Nb2TaN (C2/m, no. 12) was studied in r²SCAN, where its mean bond length between the Nb site and its 2 nearest neighbours equals 2.120 Å.